First-principles data

At the DFT code (PBEsol) level, Si: the Si(001) surface with 2 F and 1 Si added, structure ead806 shows an energy from the start of -2.60 eV. At the r²SCAN level, Cu3Ga4Al (R-3m, No. 166) shows a density of 6.80 g/cm³, a cohesive energy of 3.44 eV/atom and a states at Fermi level of 0.22 per eV per atom. At the the study of a defect (r²SCAN+rVV10, against HSE06's band edges) level, P on S's site in Rb2S (Pnma) shows a defect's formation energy in mid-gap, under the growth that favours it of 0.84 eV. At the r²SCAN level, a (21-30)-oriented surface of Ir5Ga (P63/mcm, No. 193) shows a surface energy of 2.25 J/m2. At the r²SCAN level, Lu2Pt (Pnma, No. 62) shows a volume of 23.1 Å³/atom. According to VASP (mBJ), a 0.5 µm Ga4AsP3 film with a doping density of 1 × 10^15 cm^-3 (remark: an upper limit) has a log10 of the tunnelling current at breakdown of -20 A/cm². According to r²SCAN, TiCoNi2 (Ama2, No. 40) has a calculated band gap of 0.00 eV. At the r²SCAN level, the (100) surface of HfPSe (P4/nmm) shows a surface energy of 1.28 J/m2.